Calculated properties

* Y2BiGaS6 in P2_1/m, no. 11: r²SCAN+rVV10 bulk modulus 37 GPa